DFT results

| Crystal | Space group | Case | Theory | Remark | Result |
|---|---|---|---|---|---|
| bare monoclinic HfO2(001) | - | surface Hf atom (bonded to 6 O, and to Cl of the adsorbate; 1.1 Å below the adsorbate-free surface's top heavy atom) beside intact adsorbed HfCl4, coverage 0.95 per nm² | r2SCAN+rVV10 | the surface is metastable, as it has a lower form; partly dissociated, with a bond stretched by over 18%; a bond of the surface opens | minimum bond distance r_min(Hf–O) 1.99 Å; maximum bond distance r_max(Hf–O) 2.23 Å; bond length between surface Hf and adsorbate Cl 2.98 Å |
| aqueous conversion of [Mn(C2H5NO2)(OH)(H2O)4]²⁺ (octahedral, quintet, ligand bound by 1 carboxyl O, protonated at amine N) to [Mn(C2H4NO2)(H2O)4]²⁺ (octahedral, quintet, ligand bound by 1 amine N and 1 carboxyl O) | - | balanced by liquid water; ligand, in any protonation state: glycinate | LC-ωPBE-D3(BJ)/SMD//B3LYP-D4 with no outer waters | not checked against measurements | standard-state Gibbs free energy change (25 °C) -1.4 kJ mol⁻¹ |
| (101)-oriented alpha-cristobalite SiO₂ with 4.9 Q3 Si-OH surface sites per nm² | - | band of the bend of OH bonded to Si (mixed with the Si-O stretch of OH bonded to Si; motion of the slab's own bonds; the higher in wavenumber of 2 such; 2 modes per cell) at the reacting site before the step O-SiMe3* + SiCl4 → O-SiCl3* + SiMe3Cl (earlier: SiMe3(NMe2) binds at O-H and loses NMe2 as HNMe2), 1.6 nm² per periodic cell | GGA-PBEsol | not checked against measurements | out-of-plane IR intensity per cell 11 km/mol |
| hexagonal La₂O₃ | - | Ge_{La}-Ge_{La}, charge -1, spin 1/2, about C1 symmetry, nucleus: Ge with 3 O at 1.78 to 1.82 Å, part of the defect and with the most spin | DD-PBE0 on HSE06 geometries | this charge is never the stable one; the isotropic part lacks core polarization | a_iso(⁷³Ge) -508 MHz; ⁷³Ge anisotropic hf coupling A_aniso (A∥ = A_iso + 2A_aniso) -19.5 MHz |
| diffusion of rhenium along the Σ5 (210)[001] symmetrical tilt grain boundary in body-centered cubic molybdenum | - | - | RPBE | the same calculation in r2SCAN missed its lab check; may depend on the cell's width | energy of substitutional Re paired with an Mo-site vacancy, relative to the lowest-energy Re state there 0.47 eV |
| O₃ on the hfac-covered Ir(111) surface (1.9 hfac nm⁻²) | - | 1.61 nm² cell, hfac: hexafluoroacetylacetonate | RPBE//rev-vdW-DF2 | the same calculation in rev-vdW-DF2 missed its lab check on clean surfaces; the layer rearranges into a higher form than its reference, and a lower one may exist; an adsorbed state may be short-lived; it may split as it lands; the clean surface was searched harder than the layer; the clean surface's cell may differ in width | shift in adsorption energy vs. the clean surface (positive if weaker) 0.67 eV |
| etch reaction of GeH₂(OH)-GeH₃ with N(CH₃)₄⁺/OH⁻ (germanium cluster model, Ge-Ge bond breaking, aqueous) | - | 3 additional explicit water molecules, 1 M preassociated etchant, associative pathway | ωB97M-V/C-PCM//B3LYP-D4 | this method missed its lab check; the change with temperature is unreliable; ωB97M-V's barriers for Ge and SiGe are far above those from measured etch rates | log10 of the per-bond transition state theory rate in s⁻¹ at 80 °C with 1 M preformed etchant complex 3.6 |
| the first intermediate in the aqueous cleavage of the Si-H bond of Si(SiH3)2F-H (a cluster model of silicon) by water (helped by H3PO4) | - | 3 further explicit waters, etchant at 1 mol/L, associative path; at this point: adduct | ωB97M-V/SMD//B3LYP-D4 | - | Si-H Wiberg bond order (bond to the leaving group) 0.81; IAO partial charge of the central Si 0.75 e; net atomic charge of the leaving H from IAO population analysis -0.25 e; Si-O WBO (newly formed bond) 0.52 |
| Ge(110) terminated with one H per outermost Ge atom | - | etch step (*Ge)(*GeH)2GeBr + Br(g) → (*GeH)2GeBr2 + *Ge• (Br• breaking the Ge-Ge back bond), 1.36 nm² slab cell | rev-vdW-DF2//r2SCAN+rVV10 | not checked against measurements; without the halogen atom's spin-orbit coupling | product energy with respect to the separated reactants -1.25 eV |
| amorphous oxide of In and Ga in the atomic ratio 3:1 | - | Ga atom (with a share of the trapped electrons; neighbours O at 1.88, 1.88 and 1.93 Å; nearest metal Ga at 2.56 Å; 1.51 Å from the defect) at an O vacancy (charge 0; the missing O was bonded to 2 In and 2 Ga; nearest metals Ga at 1.5 Å, Ga at 1.7 Å, In at 2.5 Å, In at 2.7 Å and In at 3.6 Å) | HSE06 ΔSCF on r2SCAN geometries | not checked against measurements; a learned potential made the glass | Ga 2p core-level shift (CLS) from the mean Ga binding energy in the pristine film -0.14 eV |
| Re on Ni's site in amorphous Ni50Ta50 | - | mean over sites | RPBE on r2SCAN geometries | not checked against measurements; a learned potential made the glass; only 2 sites gave a value | energy of substitution with Re and Ni chemical potentials taken from the bulk elements 0.60 eV |
| CCCHCO(a) → CHCC(a) + CO(a) on the rhodium (100) surface | - | - | r2SCAN+rVV10//rev-vdW-DF2 | the same calculation in rev-vdW-DF2 missed its lab check | Ea from the adsorbed reactant 0.49 eV |
| wurtzite ZnO with Cd on 25% of the cation sites | - | (0001) film at -1% biaxial strain, one quasi-random Zn36Cd12O48 cell, lowest unconstrained path found for polarization reversal in 48 formula units | r2SCAN+rVV10 | not checked against measurements | polarization switching barrier 65.7 meV per formula unit |
| polar orthorhombic (Pca21) HfO2 with Y on 12.5% of the cation sites and compensating vacancies on 3.12% of the O sites | - | (001) film at +2% biaxial strain, one quasi-random Hf28Y4O62 cell, uniform polarization reversal with the polar and spacer layers swapping roles | HSE06 on r2SCAN+rVV10 geometries | - | calculated electronic band gap (at the transition state) 5.53 eV |
| aqueous oxidation of the Si-Ge bond of SiH2-Ge on an edge of a ten-atom cage cut from silicon and capped with H, as on a (100) face, with Si elsewhere (a cluster model of SiGe) by peracetic acid | - | microsolvated by 3 additional waters, 1 mol/L etchant, concerted oxidation | LC-ωPBE-D3(BJ)/SMD//B3LYP-D4 | this method missed its lab check; the change with temperature is unreliable; a structure keeps a stray imaginary mode; ωB97M-V's barriers for Ge and SiGe are far above those from measured etch rates | common logarithm of the transition-state theory (TST) rate per bond per second in 1 molar etchant at 80 °C -8.9 |
| amorphous InGaZnO_x (In/Ga/Zn molar ratio 2/1/3) | - | Zn atom (bonded to 4 O at 1.93 to 2.01 Å), quenched sample no. 6, free of defects | r2SCAN with semicore states | such values missed their lab check; a learned potential made the glass | C_Q(⁶⁷Zn) 17.0 MHz |
| Si2N2O | Cmc21 | F on O's site next to O on N's site, charge +1, spin 1/2, about C1 symmetry, nucleus: O with 3 Si at 1.72 to 1.86 Å, part of the defect, 1.86 Å from the atom with the most spin | DD-PBE0 on HSE06 geometries | this charge is never the stable one | isotropic ¹⁷O hyperfine constant A_iso -164 MHz; ¹⁷O anisotropic HFCC A_aniso (A∥ = A_iso + 2A_aniso) -13.5 MHz; eQV_zz/h at the ¹⁷O nucleus 5.96 MHz; Voronoi spin population of the atom 0.108 electrons |
| defect complex of C_O and H near the interface of amorphous SiO₂ on amorphous InGaZnO₄ | - | 2.5 Å from interface 2 on the amorphous InGaZnO₄ side | HSE | one site in one model; includes a wider rearrangement of the stack; an unsure charge correction; the passivant doesn't stay bonded at the defect; not checked against measurements | binding energy of H relative to a free H atom (positive if bound), charge state +6 before and after binding 2.92 eV; energy required to remove the H atom to a free atom, with the Fermi level at the VBM of amorphous InGaZnO₄ 5.67 eV; energy released on binding a free H atom, with the Fermi level at mid-gap of amorphous InGaZnO₄ 4.35 eV |
| Cu | Fm3̄m, No. 225 | Pb solute atom at the (111) surface, surface: vicinal (332) (unreconstructed), step: B (close-packed, triangular microfacet), terrace width: 11.7 Å, line density: 1 Pb/7.6 Å of step, site: substitutional Pb_Cu (top layer, step foot) | GGA-PBEsol | - | z − z(unrelaxed step edge) -1.50 Å; lateral distance from the unrelaxed step edge (positive towards the lower terrace) 1.05 Å; shortest lead-copper distance 2.54 Å |
| beta-Ga₂O₃ | C2/m, No. 12 | Sn_{Ga}-N_{O}, charge-state-specific ground-state geometry | r²SCAN | the pair may not be bound; not checked against measurements | charge-state transition level (2+/+) referenced to the VBM 0.08 eV; pressure derivative of the (+2/+1) level position above the valence-band maximum -11 meV/GPa; rate of change with pressure of EC − ET for the (+2/+1) level 56 meV/GPa |
| vacuum-separated Hf₀.₅Zr₀.₅O₂ (100) slab containing 6 cation planes and constructed from the non-centrosymmetric orthorhombic structure (space group Pca2_1) | - | polar axis c, Hf and Zr in alternating planes, 1×2 cell, bare, doped with 2 Sm for Hf and 1 O vacancy per 51 Å² cell, dopants in the outermost cation layer at the face with the lower vacuum level before doping | PBEsol on r2SCAN+rVV10 geometries | the same calculation in r2SCAN+rVV10 missed its lab check; the doped film is only metastable; the doped film is only metastable with the dopants in the middle; includes a rearrangement of a face with the dopants in the middle | samarium segregation energy relative to the mid-slab position, negative values favorable -0.667 eV per Sm |
| S substituting for Mo at the coincidence interface of tetragonal MoSi2(110) with Ru(0001) | - | one solute atom per 1.24 nm², matched at 7:19 surface cells, rotated by 4.2°, Ru strained by 1.6% and 1.3% | RPBE | the same calculation in r2SCAN missed its lab check; an idealized interface, with no sites tried inside the Ru; the conductor would break within itself first | Rice-Wang strengthening energy per solute atom (positive = strengthening, negative = embrittling), solute remaining on the Ru surface -3.49 eV |
| amorphous InGaZnO_x (In/Ga/Zn molar ratio 1/1/4) | - | O atom (bonded to 2 In and 2 Zn; 3.44 Å from the defect) at an O vacancy (charge +2; the missing O was bonded to 1 In and 3 Zn; nearest metals Zn at 1.8 Å, Zn at 2.0 Å, Zn at 2.2 Å, In at 2.4 Å and Ga at 3.5 Å) | r²SCAN | such values missed their lab check; a learned potential made the glass | ¹⁷O quadrupole coupling constant (C_Q) -1.90 MHz; EFG asymmetry parameter η 0.77 |
| isolated Pt adatom on the bare TiC(100) surface | - | - | r2SCAN+rVV10 | - | adatom–C bond length (shortest) at the most stable site 1.91 Å; vertical distance above the outermost atom of the clean surface, at the minimum-energy site 1.82 Å; Bader charge at the lowest-energy site -0.42 e; magnitude of the adatom's Hirshfeld magnetic moment (spin only) at the lowest-energy site 0.00 μB |